Ni adatom on Ni/Si-terminated δ-Ni2Si(101), bulk-terminated, minimum-surface-energy termination / r2SCAN + transition-state theory with r2SCAN vibrations (remark: this method missed its lab check on pure metals' adatoms; may include the magnetism of the slab's underside; uses lower magnetic states in which it wasn't relaxed) / log10 of the defect's own diffusion coefficient in cm²/s at 300 °C (along [010]): -8.0 / log10 of the surface mass-transport diffusivity δD in cm³/s at 100 °C (along [010], stoichiometric crystal): -27.4 / log10 of the surface mass-transport diffusivity δD in cm³/s at 300 °C (along [010], stoichiometric crystal): -21.5 / log10 of the surface mass-transport diffusivity δD in cm³/s at 400 °C (along [010], stoichiometric crystal): -19.9
otherwise Cl-covered Ge(001)-2×1, reaction H2O(g) → OH* + H* (dissociative adsorption) at the two atoms of one dimer (bare Ge and bare Ge), 2.56 nm² cell / r2SCAN+rVV10 (remark: this method missed its lab check on barriers) / activation barrier (from the adsorbed state): 1.13 eV / transition-state energy (relative to the separated reactants): -0.04 eV / reverse barrier: 1.39 eV
c-SrTiO3:F (Pm-3m) with F_O on 4.17% of O sites, 2.1×10²¹ cm⁻³, neutral dopants in a periodic supercell, undoped r2SCAN lattice parameters, without SOC / HSE06 on r2SCAN geometries (remark: not checked against measurements; forms that distort the whole host were lower) / shift on doping of the lowest level into which the valence band edge splits (majority spin): -0.497 eV / spectral weight of the lowest level into which the valence band edge splits (majority spin): 11 % / shift on doping of the second-lowest level into which the valence band edge splits (majority spin): -0.368 eV / spectral weight of the second-lowest level into which the valence band edge splits (majority spin): 11 % / shift on doping of the third-lowest level into which the valence band edge splits (majority spin): -0.071 eV / spectral weight of the third-lowest level into which the valence band edge splits (majority spin): 40 %
[Ce(C5H8NO2)(H2O)7]2+ (solvent: water), tricapped trigonal prismatic, doublet, ligand bound by 1 amine N and 1 carboxyl O; ligand, in any protonation state: L-prolinate / B3LYP-D4/C-PCM with no outer waters / O-H bond length of the most positive H: 0.970 Å / zero-point energy: 788.3 kJ/mol / coordination number of Ce: 9
ZnO in the zinc blende structure with lithium occupying 4.17% of the cation sites and compensating vacancies at 2.08% of the oxygen sites, fully relaxed Zn46Li2O47 supercell, one special quasi-random structure / LDA (remark: the same calculation in HSE06 missed its lab check) / calculated band gap (counting any defect levels): 0.75 eV
β-Ga2O3, clean (010) surface, ordered monolayer of the amine C18H39N (R-NH2 → RNH2*, R = octadecyl), grafting density 1.46 molecules/nm², 1 per simulation cell / rev-vdW-DF2 (remark: not checked against measurements; the uncoated surface has a lower, rebuilt form) / reaction energy per molecule (from the uncoated surface and the gas, negative if favourable): -3.34 eV / reaction energy per area (from the uncoated surface and the gas, negative if favourable): -4.9 eV/nm²
sinoite (Si2N2O), complex of a F atom occupying an O lattice site and a N antisite on the O site, charge +1, spin 1/2, about Cs symmetry, nucleus: Si with 1 O at 1.62 Å and 3 N at 1.71 to 1.74 Å, 4.18 Å from the atom with the most spin, mean of 2 alike / HSE / net spin on the atom (in its Voronoi cell): 0.003 electrons / net p spin on the atom (in its PAW sphere): 0.001 electrons / net d spin on the atom (in its PAW sphere): 0.001 electrons
carbon diffusion in the Ru lattice / rev-vdW-DF2 (remark: the same calculation in r2SCAN missed its lab check) / energy of the substitutional C above the most stable state of C there: 1.99 eV / energy of the interstitial C above the most stable state of C there: 0.00 eV
BN (F-43m), PKA on the N sublattice, one 29.7 eV recoil event along [0.17 -1 0.01] in a 184-atom cell at 0 K, 4-fold coordinated by B, launched 48° from the vector to a bonded neighbour, initial line of flight passing 0.6 Å from the N atom 3.6 Å ahead / r2SCAN molecular dynamics / distance of the struck atom from its site (at 26.17 fs): 2.34 Å / distance of the struck atom from its site (at 40.4 fs): 2.57 Å / distance of the struck atom from its site (at 58.54 fs): 2.83 Å / distance of the struck atom from its site (at 88.59 fs): 3.06 Å / distance of the struck atom from its site (at 130.35 fs): 3.03 Å
the reaction SiBr3I* → SiBr2I* + Br* on Si-terminated HfSi(210) (axes b < c < a) / optB88-vdW//rev-vdW-DF2 (remark: the same calculation in rev-vdW-DF2 missed its lab check; a lower path, on which other bonds change too, may exist; the barrier may be too low, as DFT didn't follow the whole path; it probably has a faster way to split) / energy of the transition state relative to the gas-phase reactant: -2.42 eV
reaction Al(C2H5)2Cl* → Al(C2H5)Cl* + C2H5* on Al/Cu-terminated θ-CuAl2(101) / rev-vdW-DF2 (remark: the saddle is mainly another motion than the bond's breaking) / Al-C distance in the transition state (breaking bond): 2.07 Å / magnitude of the transition state's imaginary frequency (rigid slab): 50 cm-1 / net Bader charge on the adsorbate in the transition state: -0.21 e / zero-point correction to the forward barrier: -0.01 eV
clean m-ZrO2(-111), surface O atom (bonded to 3 Zr, and to Hf of the adsorbate; 0.3 Å below the adsorbate-free surface's top heavy atom) beside intact adsorbed HfI4, at a coverage of 0.75/nm² / r2SCAN on r2SCAN+rVV10 geometries / Bader charge of O (ground state): -1.34 e / Bader charge of O (with the core hole, counting its charge): -0.84 e
α-cristobalite SiO2(101) slab with single (Q3) silanols at a coverage of 4.9 nm⁻², C atom (in a molecule with no bond to the surface; bonded to 3 H and C; one of 3 alike) of intact adsorbed Sb(OEt)3, at a coverage of 0.61/nm² / r2SCAN ΔSCF on r2SCAN+rVV10 geometries (remark: not checked against measurements) / initial-state part of the C 1s shift (relative to C bonded to 3 H and C in gaseous Sb(OEt)3): 0.56 eV
non-crystalline In-Zn oxide of metal composition In:Zn = 1:5, Zn atom (bonded to 4 O; 3.90 Å from the defect) at an O vacancy (charge 0; the missing O was bonded to 4 Zn; nearest metals Zn at 1.7 Å, Zn at 1.8 Å, Zn at 1.9 Å, Zn at 2.1 Å and Zn at 3.2 Å) / r²SCAN (remark: not checked against measurements; a learned potential made the glass; it may ionize in a larger cell; with the core hole its sign may differ) / initial-state Zn 1s binding-energy shift (relative to its element's mean in the defect-free film): -0.02 eV / initial-state Zn 1s binding-energy shift (relative to the same atom without the defect): 0.01 eV
a free-standing (010) film of 6 cation layers cut from non-polar orthorhombic (Pbcn) HfO2, indexed on a 4.9 × 5.7 × 5.2 Å cell, with 2 H2O taken up on each face per 25 Å² cell / PBEsol on r2SCAN+rVV10 geometries (remark: not checked against measurements; it may have no barrier to the lower form; sensitive to the arrangement of H; only metastable) / magnitude of the difference between its faces' vacuum levels: 0.03 eV
Al4Sb3As (P-43m), Rh atom occupying an Al lattice site, atomically ordered alloy, growth limit most favourable to defect formation, rhodium and aluminum chemical potentials of -1.83 and -0.48 eV, respectively, measured from the elements / r2SCAN+rVV10 with HSE06 band edges (remark: a lower state may be missing; not checked against measurements) / formation energy with Fermi level at valence band top (charge +1): 2.65 eV / formation energy with Fermi level at valence band top (charge 0): 3.14 eV / formation energy with Fermi level in mid gap: 3.14 eV
AlN, complex of a Be atom occupying an Al lattice site and a Sc atom occupying an Al lattice site, charge -1, atom: Be with 4 N at 1.78 to 1.92 Å, part of the defect / HSE06 ΔSCF on r2SCAN geometries (remark: such values missed their lab check, which had only other elements) / core-level Be 1s binding-energy shift (relative to Be on Al's site at charge -1): 0.01 eV
diamond(111) surface whose top C atoms each carry one H, ordered monolayer of the alkyne C6H10 (C-H* + R-C≡CH → C-CH=CHR*, R = butyl), grafting density 5.21 molecules/nm², 2 per simulation cell / r2SCAN+rVV10 on rev-vdW-DF2 geometries (remark: not checked against measurements) / reaction energy per molecule (from the uncoated surface and the gas, negative if favourable): -1.58 eV
amorphous In-Ga-Zn oxide (In:Ga:Zn = 2:3:1), Zn atom (bonded to 4 O; 2.50 Å from the defect) at interstitial H (charge -1; as a hydroxyl; nearest metals Zn at 2.4 Å, Zn at 2.5 Å, In at 2.6 Å, Ga at 2.9 Å and Ga at 3.3 Å) / r²SCAN (remark: such values missed their lab check; a learned potential made the glass; metals trap two of the electrons, and in HSE06 such forms are almost never as stable as charge +1; includes a lasting rearrangement of the glass) / quadrupole coupling C_Q of ⁶⁷Zn: -17.0 MHz / field-gradient asymmetry η: 0.43
Si0.5Ge0.5(100)-(2×1), with one H on each dimer atom, etch step (*Si)GeF3 + HF(g) + H2O(g) → *SiH + GeF4(g) + H2O(g) (HF breaking the last Ge-Si back bond, with H2O as the proton's relay; once the site has reacted with 2 HF), at the Ge that starts bonded to F at 1.73, F at 1.75, F at 1.75 and Si at 2.39 Å, whose 2.39 Å bond breaks, 1.22 nm² cell / HSE06-D3(BJ)//r2SCAN+rVV10 (remark: r2SCAN+rVV10 missed its lab check on barriers; a lower path may exist; may include the relief of strain in an etched pit; one random arrangement of the alloy) / reverse barrier (from the adsorbed products): 2.10 eV
gas-phase ion-pair formation e⁻ + SbCl2(NEt2) → SbCl(NEt2)⁺ + Cl⁻ + e⁻ / r2SCAN-D4//ωB97X-D3(BJ) (remark: not checked against measurements) / thermochemical threshold energy at 0 K: 6.49 eV
barium-doped Hf0.5Zr0.5O2 in the polar Pca2_1 phase, Ba on 3.12% of cation sites with compensating V_O on 1.56% of O sites, (001)-oriented film at -2% epitaxial strain, biaxial, one Zr16Hf15BaO63 special quasirandom structure, uniform switching in which polar layers become spacers and vice versa / GGA-PBEsol (remark: the same calculation in r2SCAN+rVV10 missed its lab check; real films switch at far lower fields) / intrinsic coercive field from the path's steepest slope (forward): 12.9 MV/cm / intrinsic coercive field from the path's steepest slope (backward): 10.3 MV/cm
β-Si3N4(0001) with surface densities of 6.0 nm⁻² for NH2 and 6.0 nm⁻² for NH, band of the N-H stretch of weakly hydrogen-bonded NH2 bonded to Si (one mode per cell) at the reacting site after the step N-H* + HfI4 → N-HfI3* + HI, cell covering 1.5 square nanometres / GGA-PBEsol (remark: the product may have lower forms) / mean length of the stretching bonds: 1.028 Å
bare monoclinic WO3(001), reaction N2H4 → NHNH2* + H* (dissociative adsorption), cell cross-section 1.08 nm² parallel to the surface / transition-state theory on HSE06-D3(BJ)//r2SCAN+rVV10 (remark: r2SCAN+rVV10 missed its lab check on barriers; charge probably enters the slab's conduction band, so it's sensitive to the k-mesh and method; its electronic state is in doubt) / log10 of the rate of crossing the barrier in s⁻¹ (from the gas at 1 Torr, per free site, 400 °C): 3.9 / log10 of the rate constant of crossing the barrier in s⁻¹ (from the adsorbed state, 100 °C): -0.4 / log10 of the rate constant of crossing the barrier in s⁻¹ (from the adsorbed state, 200 °C): 2.4 / log10 of the rate constant of crossing the barrier in s⁻¹ (from the adsorbed state, 300 °C): 4.2 / log10 of the rate constant of crossing the barrier in s⁻¹ (from the adsorbed state, 400 °C): 5.5
a free-standing (110) film of 6 cation layers cut from rutile (P42/mnm) SnO2, 2×1 cell, bare, doped with 2 In for Sn and 1 O vacancy per 43 Å² cell, dopants in the second cation layer / PBEsol on r2SCAN+rVV10 geometries (remark: not checked against measurements) / solution energy (taking up bixbyite In2O3 and giving off rutile SnO2): 1.020 eV per In / change on doping in the vacuum-level step (face near the dopants minus far face): -0.02 eV
aqueous-phase scission of the titanium–oxygen bond in Ti(OH)F2-OTi(OH)3 (a molecular model for TiO2) by H3PO4, 3 further explicit waters, etchant at 1 mol/L, a second alternative to the lowest path found, a path on which the metal first binds the new group / r2SCAN-D4/SMD//B3LYP-D4 (remark: this method missed its lab check; the metal has fewer neighbors than in many solids, so may react far more easily than its film; the metal may hold too few waters; ωB97M-V's barriers on metals are below measured ones; forms with a further bridge, which can be much lower, were left out) / Gibbs energy barrier at 25 °C (largest rise from the reactants or any minimum reached first): 70.1 kJ/mol
MgO, complex of a B atom occupying a Mg lattice site and a F atom occupying an O lattice site, charge -1, spin 1/2, about Cs symmetry, nucleus: Mg with 5 O at 2.02 to 2.42 Å and 1 B at 2.25 Å, 2.25 Å from the atom with the most spin / DD-PBE0 on HSE06 geometries (remark: the isotropic part lacks core polarization) / isotropic ²⁵Mg hyperfine coupling a: -49.2 MHz / axial ²⁵Mg hyperfine coupling b (A∥ = a + 2b): -2.41 MHz
bare hexagonal La2O3(0001), ordered monolayer of the carboxylic acid C9H18O2 (R-COOH → RCOO* + H*, R = octyl, H* on a surface anion), 4.99 molecules per nm², 2 per cell / BEEF-vdW on rev-vdW-DF2 geometries (remark: not checked against measurements; includes a rearrangement of the surface) / reaction energy per molecule (from the uncoated surface and the gas, negative if favourable): -1.61 eV
isolated O atom on the clean (10-10) surface of wurtzite-phase ZnO / GGA-PBEsol (remark: the same calculation in r2SCAN+rVV10 missed its lab check on barriers; the search for paths was incomplete; a saddle lies slightly off the traced path; assumes that the spin changes freely along the path) / hopping diffusion barrier in the easiest direction: 0.845 eV / hopping diffusion barrier in the second easiest direction: 0.845 eV
third transition state in the aqueous cleavage of the Ti-O bond of TiF3-OSi(OH)3 (a cluster model of a silicate of Ti) by H2O2 (keeping its O-O bond), 3 further explicit waters, etchant at 1 mol/L, a path on which the metal first binds the new group; at this point: H transfer / ωB97M-V/SMD//B3LYP-D4 / Ti-O Wiberg bond order (bond to the leaving group): 0.40 / intrinsic atomic orbital charge on the central Ti: 1.62 e / intrinsic atomic orbital charge on the leaving O: -0.93 e
Si2Cl6* dissociation to 2 SiCl3* on the Si termination of NbSi2(10-12), precovered with 5.2 Br per nm², 1.53 nm² of surface per periodic cell / optB88-vdW//rev-vdW-DF2 (remark: the same calculation in rev-vdW-DF2 missed its lab check on clean surfaces' barriers; the surface itself rearranges; the barrier may be too low, as DFT didn't follow the whole path) / activation barrier from the adsorbed reactant: 1.55 eV
clean InAs(110) slab, W atom (in F5W; bonded to 5 F, and to As of the surface) of the adsorbed product of the step WF6 → WF5* + F*, at a coverage of 0.64/nm² / PBEsol ΔSCF on r2SCAN+rVV10 geometries (remark: its lab check passed, but had no case like this; its calibration, in a metal, may not carry over; the product may have lower forms; less sure, as electrons probably drifted into a level that the hole pulls down; less sure for a transition metal in a compound) / core-level W 4f7/2 binding energy (from the vacuum level of the adsorbate-free surface, calibrated to one measured line): 39.58 eV